Calculated properties

| formula | symmetry | system | functional | result |
|---|---|---|---|---|
| intermetallic TiTaMnNi | #216 | under biaxial strain of +0.5% in the (001) plane | GGA-PBEsol | electronic density of states near the Fermi level (within about 0.2 eV) 1.088 states/eV per atom; ⟨v$_{F}$⟩ 2.870 10⁵ m/s; strain energy E$_{s}$ 0.445 meV/atom; average in-plane normal stress (+ tensile, − compressive) 1.098 GPa |
| TaNbCN | Pmm2 | - | r2SCAN-L | electronic density of states near the Fermi level (within about 0.2 eV) 0.565 states/eV per atom; ⟨v$_{F}$⟩ 3.581 10⁵ m/s |
| CsF2 | I4/mmm | - | MS1 | electronic density of states near the Fermi level (within about 0.2 eV) 0.792 states/eV per atom; ⟨v$_{F}$⟩ 2.940 10⁵ m/s |
| Rh$_{5}$Ge$_{3}$ (rhodium germanide) | #65 | same cell size and shape as Rh$_{5}$Sn$_{3}$ | HSE | electronic density of states near the Fermi level (within about 0.2 eV) 0.350 states/eV per atom |
| TaPt2SSe5 | P3m1 | -1.6% biaxial strain in the (0001) plane | HSE12+SOC | electronic density of states near the Fermi level (within about 0.2 eV) 0.178 states/eV per atom |
| CoSnSi (cobalt tin silicide) | #216 | - | GGA-PBEsol | electronic density of states near the Fermi level (within about 0.2 eV) 0.484 states/eV per atom; ⟨v$_{F}$⟩ 6.186 10⁵ m/s; Voigt–Reuss–Hill shear modulus 41.26 GPa; modulus of elasticity (Hill average) 112.2 GPa; elastic constant C$_{11}$ 202.6 GPa; elastic constant C$_{12}$ 98.26 GPa |
| intermetallic Au$_{4}$Al$_{3}$ | #139 | +3.6% shear deformation between [110] and [001] | r²SCAN | electronic density of states near the Fermi level (within about 0.2 eV) 0.145 states/eV per atom; strain energy E$_{s}$ 2.901 meV/atom; shearing stress (τ) 1.678 GPa |
| ZrNiSi$_{2}$ (zirconium nickel silicide) | #129 | - | WC | electronic density of states near the Fermi level (within about 0.2 eV) 0.627 states/eV per atom |
| intermetallic Cu$_{3}$AgIn | #8 | under 5 GPa pressure | GGA-PBEsol | electronic density of states near the Fermi level (within about 0.2 eV) 0.274 states/eV per atom |
| intermetallic V$_{4}$NiGa | #65 | - | r²SCAN | electronic density of states near the Fermi level (within about 0.2 eV) 1.458 states/eV per atom; direction-averaged ω$_{p}$ 3.292 eV; direction-averaged resistivity scaling figure of merit (ρ$_{0λ}$) 9.257 10⁻¹⁶ Ω m² |
| Au2InCuSb2 | R3m | - | HSE | electronic density of states near the Fermi level (within about 0.2 eV) 0.348 states/eV per atom |
| intermetallic Zr$_{2}$Ir$_{3}$Cd$_{2}$ | #166 | uniaxial [1$\bar{1}$00] strain of +2.4%, laterally clamped | GGA-PBEsol | electronic density of states near the Fermi level (within about 0.2 eV) 0.507 states/eV per atom; strain energy E$_{s}$ 7.954 meV/atom; uniaxial tensile stress (negative in compression) 5.547 GPa |
| intermetallic Ba$_{2}$Cd$_{2}$In | #71 | - | DFT-LDA | electronic density of states near the Fermi level (within about 0.2 eV) 0.831 states/eV per atom |
| intermetallic LaNi$_{2}$Ga | #166 | - | AM05 | electronic density of states near the Fermi level (within about 0.2 eV) 0.755 states/eV per atom; ⟨v$_{F}$⟩ 3.783 10⁵ m/s |
| Y2InGa | Amm2 | - | r2SCAN+rVV10 | electronic density of states near the Fermi level (within about 0.2 eV) 0.764 states/eV per atom |
| Ca$_{3}$AlO (calcium aluminum oxide) | #221 | +0.5% [110] uniaxial strain | HSE03 | electronic density of states near the Fermi level (within about 0.2 eV) 0.543 states/eV per atom |
| RuIrO$_{4}$ (ruthenium iridium oxide) | #65 | - | mBEEF | electronic density of states near the Fermi level (within about 0.2 eV) 0.441 states/eV per atom |
| intermetallic Ba$_{2}$AuAl$_{7}$ | #115 | - | GGA-PBEsol | electronic density of states near the Fermi level (within about 0.2 eV) 0.334 states/eV per atom |
| Sc2LaNi | P4mm | - | HSE | electronic density of states near the Fermi level (within about 0.2 eV) 1.031 states/eV per atom; ⟨v$_{F}$⟩ 2.329 10⁵ m/s |
| infinite-layer CaCuO$_{2}$ | - | +1.5% [110] uniaxial strain | HSE | electronic density of states near the Fermi level (within about 0.2 eV) 0.141 states/eV per atom; strain energy E$_{s}$ 2.757 meV/atom; uniaxial tensile stress (negative in compression) 5.012 GPa |
| ordered Al$_{0.25}$In$_{0.75}$Se | #221 | - | MVS | electronic density of states near the Fermi level (within about 0.2 eV) 0.409 states/eV per atom |
| Mo$_{2}$Sn$_{3}$Sb (molybdenum tin antimonide) | #42 | - | GGA-PBEsol | electronic density of states near the Fermi level (within about 0.2 eV) 0.503 states/eV per atom; Voigt–Reuss–Hill shear modulus 81.34 GPa; modulus of elasticity (Hill average) 202.7 GPa; Poisson's ratio (Voigt–Reuss–Hill average) 0.246; v$_{L}$ (polycrystal) 5.139 km/s; polycrystalline shear wave velocity 2.982 km/s |
| Ti3PtB4 | Pmmm | on the lattice of V3PtB4 | optPBE-vdW | electronic density of states near the Fermi level (within about 0.2 eV) 0.384 states/eV per atom |
| intermetallic CuRh$_{2}$ | #139 | - | HSE | electronic density of states near the Fermi level (within about 0.2 eV) 0.892 states/eV per atom; ⟨v$_{F}$⟩ 4.149 10⁵ m/s |